gas-phase dissociation SnMe3(vinyl)⁺ → SnMe3 + C2H3⁺ by ωB97M-V//ωB97X-D3(BJ) (remark: not checked against measurements) → ΔE of dissociation at 0 K 3.20 eV
gas-phase dissociation GeMe(NMe2)⁺ → GeMe⁺ + NMe2 by ωB97M-V//ωB97X-D3(BJ) (remark: not checked against measurements) → ΔE of dissociation at 0 K 2.28 eV
gas-phase process AlCl₂(NH₃)⁻ → AlCl₂⁻ + NH₃ (parent anion made up of loosely bound fragments) by ωB97M-V//ωB97X-D3(BJ) (remark: not checked against measurements) → ΔE of dissociation at 0 K 0.25 eV
the gas-phase dissociation TaCl3(OEt)⁻ → TaCl2(OEt) + Cl⁻ by ωB97M-V//ωB97X-D3(BJ) (remark: not checked against measurements; spin-contaminated) → ΔE of dissociation at 0 K 2.26 eV
loss of H⁻ from gaseous SiH₂I₂⁻ to give SiHI₂ by ωB97M-V//ωB97X-D3(BJ) (remark: not checked against measurements) → ΔE of dissociation at 0 K 4.07 eV
gas-phase dissociation MgCl(NHtBu)⁻ → MgCl + NHtBu⁻ by ωB97M-V//ωB97X-D3(BJ) (remark: not checked against measurements) → ΔE of dissociation at 0 K 3.15 eV
the gas-phase dissociation V(O)Me2⁺ → VMe2⁺ (rearranged) + O by ωB97M-V//ωB97X-D3(BJ) (remark: not checked against measurements; unsure, as CCSD(T) disagrees) → ΔE of dissociation at 0 K 4.52 eV
the gas-phase dissociation Fe(NO)2⁻ → Fe(NO) + NO⁻ by ωB97M-V//ωB97X-D3(BJ) (remark: not checked against measurements; spin-contaminated; a species has a lower electronic state than the one used; a ground state's spin is unsure; the ion may have a lower form) → ΔE of dissociation at 0 K 3.26 eV
gas-phase dissociation CF3OCF=CF2⁻ → CF2OCFCF2 + F⁻, parent molecule: perfluoro(methyl vinyl ether) by ωB97M-V//ωB97X-D3(BJ) (remark: not checked against measurements) → ΔE of dissociation at 0 K 2.47 eV
gas-phase fragmentation [AlCl(OH₂)]⁺ → [AlCl]⁺ + H₂O by ωB97M-V//ωB97X-D3(BJ) (remark: not checked against measurements) → ΔE of dissociation at 0 K 1.89 eV
the gas-phase dissociation BBr2(SH)⁻ → BBr2 + SH⁻ by ωB97M-V//ωB97X-D3(BJ) (remark: not checked against measurements) → ΔE of dissociation at 0 K 2.70 eV
gas-phase dissociation TaCl5(NCMe)⁻ → TaCl4(NCMe)⁻ + Cl, NCMe: acetonitrile by ωB97M-V//ωB97X-D3(BJ) (remark: not checked against measurements) → ΔE of dissociation at 0 K 4.09 eV
O atom loss from gas-phase GaOI⁻ to give GaI⁻ by ωB97M-V//ωB97X-D3(BJ) (remark: not checked against measurements) → ΔE of dissociation at 0 K 4.51 eV
gas-phase dissociation SiH3OO⁻ (rearranged) → SiH3O⁻ + O, parent molecule: silylperoxyl radical by ωB97M-V//ωB97X-D3(BJ) (remark: not checked against measurements) → ΔE of dissociation at 0 K 2.12 eV
bond cleavage in isolated VO(OH)₂⁻ giving VO(OH) + OH⁻ by ωB97M-V//ωB97X-D3(BJ) (remark: not checked against measurements; unsure, as CCSD(T) disagrees) → ΔE of dissociation at 0 K 4.22 eV
separation of the isolated, weakly bound cluster anion AuCl(NH₃)⁻ into Au(NH₃) and Cl⁻ by ωB97M-V//ωB97X-D3(BJ) (remark: not checked against measurements) → ΔE of dissociation at 0 K 1.21 eV